Task: estimate the r2SCAN+rVV10 result for an inhibitor layer of N,N-dimethylaniline (bound by PhNMe2 → C8H10N* + ½ H2) on bare (110) face of tungsten (in-plane cell area 1.48 nm²) (remark: this method missed its lab check on layers' densities and losses; its electronic state is in doubt).
Answer: reaction energy per molecule for raising the grafting density from 2 to 2.7 nm⁻² 1.16 eV

Task: estimate the BEEF-vdW on rev-vdW-DF2 geometries result for an ordered monolayer of the sulfonic acid C18H38O3S (R-SO3H → RSO3* + H*, R = octadecyl, H* on a surface anion) on bare monoclinic HfO2(-111) (remark: not checked against measurements; a small difference, which magnifies errors).
Answer: differential reaction energy per molecule from 2.29 to 4.58 molecules/nm² (negative = favorable) -1.5 eV

Task: estimate the r2SCAN+rVV10 on rev-vdW-DF2 geometries result for an ordered monolayer of the phosphonic acid C12H11O3P (R-PO(OH)2 → RPO3H* + ½ H2, R = biphenyl-4-yl) on uncoated TiN(100) substrate (remark: not checked against measurements; a small difference, which magnifies errors).
Answer: differential reaction energy per molecule from 3.20 to 3.74 molecules/nm² (negative = favorable) -5.1 eV and differential reaction energy per molecule from 3.74 to 4.48 molecules/nm² (negative = favorable) -3.3 eV

Q: What does ωB97M-V//r2SCAN+rVV10 give for an inhibitor layer of N,N-dimethylaniline (bound by PhNMe2 → PhNMe2*) on amorphous Al2O3 with 7.2 OH per 100 Å² of surface (in-plane cell area 1.11 nm²) (remark: r2SCAN+rVV10 missed its lab check on layers' densities and losses; another form might fill its gaps; one patch of a glass that a learned potential made; the slab has a lower form; this layer may not form)?
A: The reaction energy per molecule for raising the grafting density from 0 to 0.9 nm⁻² is -1.58 eV.

Task: estimate the r2SCAN+rVV10 result for an inhibitor layer of (dimethylamino)trimethylsilane (bound by SiMe3(NMe2) → SiC5H14N* + ½ H2) on bare NiSi(010), in the setting Pnma, whose b is the shortest axis (1.13 nm² cell) (remark: this method missed its lab check on layers' densities and losses; another form might fill its gaps; the full layer is bonded otherwise than a lone molecule; the slab has a lower form).
Answer: reaction energy per molecule for raising the grafting density from 0 to 0.9 nm⁻² -1.83 eV and reaction energy per molecule for raising the grafting density from 0.9 to 1.8 nm⁻² -0.47 eV

Task: estimate the RPBE//r2SCAN+rVV10 result for an inhibitor layer of pyrrole (bound by pyrrole → C4H4N* + ½ H2) on bare (110) face of molybdenum (in-plane cell area 1.54 nm²) (remark: r2SCAN+rVV10 missed its lab check on layers' densities and losses).
Answer: reaction energy per molecule for raising the grafting density from 0 to 0.7 nm⁻² -0.65 eV, reaction energy per molecule for raising the grafting density from 0.7 to 1.3 nm⁻² -0.72 eV, reaction energy per molecule for raising the grafting density from 1.3 to 2 nm⁻² -0.57 eV, reaction energy per molecule for raising the grafting density from 2 to 2.6 nm⁻² -0.44 eV, reaction energy per molecule for raising the grafting density from 2.6 to 3.3 nm⁻² 0.15 eV and reaction energy per molecule for raising the grafting density from 3.3 to 3.9 nm⁻² 0.97 eV

Q: What does rev-vdW-DF2 give for an ordered monolayer of the alkyne C14H26 (R-C≡CH → RCC* + ½ H2, R = dodecyl) on bare Ru(0001) (remark: not checked against measurements; a small difference, which magnifies errors)?
A: The differential reaction energy per molecule from 3.97 to 4.54 molecules/nm² (negative = favorable) is -2.7 eV and the differential reaction energy per molecule from 4.54 to 5.29 molecules/nm² (negative = favorable) is -3.0 eV.

Q: What does BEEF-vdW on rev-vdW-DF2 geometries give for an ordered monolayer of the phosphonic acid C18H39O3P (R-PO(OH)2 → RPO3H* + ½ H2, R = octadecyl) on Cu(100) (clean surface) (remark: not checked against measurements; a small difference, which magnifies errors)?
A: The differential reaction energy per molecule from 3.94 to 4.51 molecules/nm² (negative = favorable) is -3.7 eV.

Q: What does rev-vdW-DF2//r2SCAN+rVV10 give for an inhibitor layer of aniline (bound by aniline + Cl* → C6H6N* + HCl) on Cl-covered α-cristobalite SiO2(101) (Cl coverage 4.9 nm⁻²) (in-plane cell area 1.63 nm²) (remark: r2SCAN+rVV10 missed its lab check on layers' densities and losses; this layer may not form)?
A: The reaction energy per molecule for raising the grafting density from 0 to 0.6 nm⁻² is 0.10 eV, the reaction energy per molecule for raising the grafting density from 0.6 to 1.2 nm⁻² is 0.02 eV, the reaction energy per molecule for raising the grafting density from 1.2 to 1.8 nm⁻² is -0.06 eV, the reaction energy per molecule for raising the grafting density from 1.8 to 2.5 nm⁻² is -0.05 eV, the reaction energy per molecule for raising the grafting density from 2.5 to 3.1 nm⁻² is 0.11 eV and the reaction energy per molecule for raising the grafting density from 3.1 to 3.7 nm⁻² is -0.13 eV.

Q: What does optB88-vdW//r2SCAN+rVV10 give for an inhibitor layer of butanal (bound by butanal + H* → C4H9O*) on Si(100)-2×1:H, with a single H on every dimer atom (in-plane cell area 1.18 nm²) (remark: r2SCAN+rVV10 missed its lab check on layers' densities and losses; this layer may not form)?
A: The reaction energy per molecule for raising the grafting density from 0 to 0.8 nm⁻² is -1.88 eV, the reaction energy per molecule for raising the grafting density from 0.8 to 1.7 nm⁻² is -1.92 eV, the reaction energy per molecule for raising the grafting density from 1.7 to 2.5 nm⁻² is -1.96 eV, the reaction energy per molecule for raising the grafting density from 2.5 to 3.4 nm⁻² is -2.13 eV, the reaction energy per molecule for raising the grafting density from 3.4 to 4.2 nm⁻² is -1.89 eV and the reaction energy per molecule for raising the grafting density from 4.2 to 5.1 nm⁻² is -2.15 eV.

Task: estimate the optB88-vdW//r2SCAN+rVV10 result for an inhibitor layer of acetic acid (bound by AcOH → C2H3O2* + ½ H2) on bare Pt(111) (1.67 nm² cell) (remark: r2SCAN+rVV10 missed its lab check on layers' densities and losses).
Answer: reaction energy per molecule for raising the grafting density from 4.8 to 6 nm⁻² -0.44 eV, reaction energy per molecule for raising the grafting density from 6 to 6.6 nm⁻² -0.35 eV, reaction energy per molecule for raising the grafting density from 6.6 to 7.2 nm⁻² -0.15 eV and reaction energy per molecule for raising the grafting density from 7.2 to 7.8 nm⁻² 1.47 eV

Task: estimate the RPBE//r2SCAN+rVV10 result for an inhibitor layer of ethanol (bound by EtOH → C2H5O* + H*) on bare TiSi2(001) in the C54 phase (in-plane cell area 1.57 nm²) (remark: r2SCAN+rVV10 missed its lab check on layers' densities and losses; the slab has a lower form).
Answer: reaction energy per molecule for raising the grafting density from 0 to 0.6 nm⁻² -1.34 eV, reaction energy per molecule for raising the grafting density from 0.6 to 1.3 nm⁻² -1.29 eV, reaction energy per molecule for raising the grafting density from 1.3 to 1.9 nm⁻² -0.96 eV, reaction energy per molecule for raising the grafting density from 1.9 to 2.6 nm⁻² -0.92 eV, reaction energy per molecule for raising the grafting density from 2.6 to 3.2 nm⁻² -0.89 eV and reaction energy per molecule for raising the grafting density from 3.2 to 3.8 nm⁻² -1.00 eV

Q: What does BEEF-vdW on rev-vdW-DF2 geometries give for an ordered monolayer of the carboxylic acid C9H18O2 (R-COOH → RCOO* + ½ H2, R = octyl) on Co(0001) (clean surface) (remark: not checked against measurements; a small difference, which magnifies errors)?
A: The differential reaction energy per molecule from 3.81 to 4.76 molecules/nm² (negative = favorable) is -1.0 eV and the differential reaction energy per molecule from 4.76 to 5.44 molecules/nm² (negative = favorable) is 0.0 eV.

Q: What does rev-vdW-DF2 give for an ordered monolayer of the phosphonic acid C10H6F17O3P (R-PO(OH)2 → RPO3H* + ½ H2, R = 1H,1H,2H,2H-perfluorodecyl) on bare Ag(111) (remark: not checked against measurements; a small difference, which magnifies errors)?
A: The differential reaction energy per molecule from 2.32 to 2.78 molecules/nm² (negative = favorable) is -2.0 eV and the differential reaction energy per molecule from 2.78 to 3.47 molecules/nm² (negative = favorable) is -1.8 eV.

Task: estimate the optB88-vdW on rev-vdW-DF2 geometries result for an ordered monolayer of the carboxylic acid C5H10O2 (R-COOH → RCOO* + H*, R = butyl, H* on a surface anion) on pristine (101) face of TiO2 in the anatase structure (remark: not checked against measurements; a small difference, which magnifies errors; at one density or more, protons moved, so the layer isn't quite the equation's product).
Answer: differential reaction energy per molecule from 3.45 to 5.17 molecules/nm² (negative = favorable) -1.6 eV

Q: What does r2SCAN+rVV10 on rev-vdW-DF2 geometries give for an ordered monolayer of the amine C18H39N (R-NH2 → RNH2*, R = octadecyl) on pristine m-ZrO2(-111) (remark: not checked against measurements; a small difference, which magnifies errors)?
A: The differential reaction energy per molecule from 2.25 to 4.51 molecules/nm² (negative = favorable) is -2.2 eV.

Task: estimate the rev-vdW-DF2//r2SCAN+rVV10 result for an inhibitor layer of butanal (bound by butanal + H* → C4H9O*) on β-Si3N4(0001) with mixed OH/NH termination (6.0 and 6.0 groups per nm², respectively) (in-plane cell area 1.50 nm²) (remark: r2SCAN+rVV10 missed its lab check on layers' densities and losses; the slab has a lower form; this layer may not form).
Answer: reaction energy per molecule for raising the grafting density from 0 to 0.7 nm⁻² -0.76 eV, reaction energy per molecule for raising the grafting density from 0.7 to 1.3 nm⁻² -0.77 eV, reaction energy per molecule for raising the grafting density from 1.3 to 2 nm⁻² -0.79 eV, reaction energy per molecule for raising the grafting density from 2 to 2.7 nm⁻² -0.57 eV, reaction energy per molecule for raising the grafting density from 2.7 to 3.3 nm⁻² -0.50 eV and reaction energy per molecule for raising the grafting density from 3.3 to 4 nm⁻² -0.37 eV

Task: estimate the rev-vdW-DF2 result for an ordered monolayer of the amine C4H11N (R-NH2 → RNH2*, R = butyl) on pristine m-WO3(001) (remark: not checked against measurements; a small difference, which magnifies errors).
Answer: differential reaction energy per molecule from 1.84 to 3.69 molecules/nm² (negative = favorable) -1.9 eV

Q: What does HSE06-D3(BJ)//r2SCAN+rVV10 give for an inhibitor layer of (dimethylamino)trimethylsilane (bound by SiMe3(NMe2) + H* → SiC3H9* + C2H7N) on amorphous Ta2O5 with 4.7 OH per 100 Å² of surface (in-plane cell area 1.27 nm²) (remark: r2SCAN+rVV10 missed its lab check on layers' densities and losses; one patch of a glass that a learned potential made; the slab has a lower form)?
A: The reaction energy per molecule for raising the grafting density from 0 to 0.8 nm⁻² is -1.30 eV, the reaction energy per molecule for raising the grafting density from 0.8 to 1.6 nm⁻² is -1.35 eV, the reaction energy per molecule for raising the grafting density from 1.6 to 2.4 nm⁻² is -1.22 eV, the reaction energy per molecule for raising the grafting density from 2.4 to 3.1 nm⁻² is -1.21 eV, the reaction energy per molecule for raising the grafting density from 3.1 to 3.9 nm⁻² is -0.65 eV and the reaction energy per molecule for raising the grafting density from 3.9 to 4.7 nm⁻² is 1.77 eV.

Q: What does r2SCAN+rVV10 on rev-vdW-DF2 geometries give for an ordered monolayer of the thiol C11H25NS (R-SH → RS* + H*, R = 11-aminoundecyl, H* on a surface anion) on uncoated Cu2O(111) substrate (remark: not checked against measurements; a non-stoichiometric surface may be more stable; a small difference, which magnifies errors; at one density or more, the molecules pull a cation off the surface, and may etch it; at one density or more, includes a rearrangement of the surface)?
A: The differential reaction energy per molecule from 3.23 to 4.84 molecules/nm² (negative = favorable) is -2.8 eV.

Task: estimate the r2SCAN+rVV10 result for an inhibitor layer of bis(dimethylamino)dimethylsilane (bound by SiMe2(NMe2)2 + H* → SiC4H12N* + C2H7N) on non-crystalline RuO2 skin on Ru(0001) carrying 3.8 OH groups per nm² (native oxide of ruthenium, modelled) (in-plane cell area 1.57 nm²) (remark: this method missed its lab check on layers' densities and losses; its electronic state is in doubt; one patch of a glass that a learned potential made).
Answer: reaction energy per molecule for raising the grafting density from 0.6 to 1.3 nm⁻² -1.25 eV, reaction energy per molecule for raising the grafting density from 1.3 to 1.9 nm⁻² -0.94 eV and reaction energy per molecule for raising the grafting density from 1.9 to 2.5 nm⁻² -0.26 eV